First-principles data

r2SCAN on r2SCAN+rVV10 geometries run on polar o-HfO2 (110) (bulk Pmn2_1, free-standing slab, 5 cation layers), indices in the a, b, c = 3.4, 5.1, 3.8 Å setting, adsorbate-free (remark: not checked against measurements) finished: surface energy (mean of both faces) = 1.4 J/m², energy relative to the bulk monoclinic (P21/c) phase = 536.4 meV per cation, energy of the crystal that it was cut from relative to the bulk monoclinic (P21/c) phase = 125.0 meV per cation, magnitude of the difference between its faces' vacuum levels = 0.00 eV
LDA on r2SCAN+rVV10 geometries run on antipolar o-ZrO2 (100) film (Pbca, freestanding, 6 cation layers thick), both surfaces with 1 × (2 F in place of one O) per 27 Å² cell each, indexed to a 10.1 Å × 5.3 Å × 5.1 Å cell (remark: not checked against measurements) finished: surface energy (mean of both faces, relative to the crystal and free HF and H2O at 0 K) = 0.4 J/m², energy relative to the bulk monoclinic (P21/c) phase and free HF and H2O at 0 K = 143.8 meV per cation, energy of the crystal that it was cut from relative to the bulk monoclinic (P21/c) phase = 26.4 meV per cation, energy change from the bare film (per O replaced by 2 F, taking up HF and giving off H2O, negative if favorable) = -2.552 eV, magnitude of the difference between its faces' vacuum levels = 0.00 eV
PBEsol on r2SCAN+rVV10 geometries run on a free-standing (010) film of 6 cation layers cut from monoclinic (P21/c) Hf0.5Zr0.5O2, Hf and Zr in alternate planes, 1×2 cell, bare (remark: not checked against measurements) finished: surface energy (mean of both faces) = 1.4 J/m², energy relative to the bulk monoclinic (P21/c) phase = 385.7 meV per cation, magnitude of the difference between its faces' vacuum levels = 0.02 eV